First-principles data

ScPd2Au (P4/mmm) / WC / density of states within about 0.2 eV of the Fermi level 0.203 states/eV per atom / mean Fermi velocity 3.770 10⁵ m/s
NbTiC2 (Pmmn) / HSE06 hybrid DFT / density of states within about 0.2 eV of the Fermi level 0.248 states/eV per atom / shear modulus (Hill average) 221.7 GPa / Young's modulus (Hill average) 535.6 GPa / Poisson's ratio (Hill average) 0.208 / longitudinal speed of sound in a polycrystal 9.613 km/s / transverse speed of sound in a polycrystal 5.837 km/s
Hf2GaC (P6_3/mmc) / optB88-vdW / density of states within about 0.2 eV of the Fermi level 0.306 states/eV per atom
HfNb2Al (P4/mmm), on the lattice of TaNb2Al / HSE06 hybrid DFT / density of states within about 0.2 eV of the Fermi level 0.660 states/eV per atom / mean Fermi velocity 3.824 10⁵ m/s
ReRh3 (P6_3/mmc) / MVS / density of states within about 0.2 eV of the Fermi level 1.115 states/eV per atom
Nb3Ru (Immm) / rSCAN / density of states within about 0.2 eV of the Fermi level 0.579 states/eV per atom / mean Fermi velocity 5.368 10⁵ m/s
Y2FeZnC (P4/mmm) / AM05 / density of states within about 0.2 eV of the Fermi level 0.405 states/eV per atom
SbRh3 (Pm-3m), ε_biax = +2.4% in the (001) plane, all other strains zero / SCAN / density of states within about 0.2 eV of the Fermi level 0.460 states/eV per atom / mean Fermi velocity 3.637 10⁵ m/s / energy relative to the unstrained cell 27.63 meV/atom / mean in-plane stress, positive in tension 11.04 GPa
Sr2AuAl (R3m) / r2SCAN+rVV10 / density of states within about 0.2 eV of the Fermi level 0.801 states/eV per atom / mean Fermi velocity 3.957 10⁵ m/s
Au2GaSb (R3m) / rev-vdW-DF2 / density of states within about 0.2 eV of the Fermi level 0.362 states/eV per atom / mean Fermi velocity 9.913 10⁵ m/s
PdAu2Zn2 (R-3m), -1.5% biaxial strain in the (0001) plane, other dimensions held / HLE17 / density of states within about 0.2 eV of the Fermi level 0.230 states/eV per atom
Pd3CuIn2 (P4/mmm) / PBEsol+SOC / density of states within about 0.2 eV of the Fermi level 0.396 states/eV per atom